Simulation summary

GdVO4 (I41/a), Cl incorporated on the O sublattice (Cl_O), 1 in 16
functional: HSE06 hybrid DFT
calculated gap between filled and empty levels: 2.707 eV
net spin moment of the cell: 29 μB
largest spin moment on one atom: 6.849 μB

BiIn2SbTe6 (Cm)
functional: r2SCAN+D3(BJ)
calculated gap between filled and empty levels: 0.195 eV

alpha′-Ga2S3 (Cc), Cd incorporated on the Ga sublattice (CdGa) (site 2 of 2), 1 in 12
functional: HISS
calculated gap between filled and empty levels: 0.000 eV

kesterite Cu2ZnSnSe4, vanadium incorporated on the Cu sublattice (site 1 of 2), 1 in 8
functional: DFT (PBEsol)
remark: doubtful: the moment doesn't fit the electron count, so bands are partly filled on this k-mesh
calculated gap between filled and empty levels: 0.000 eV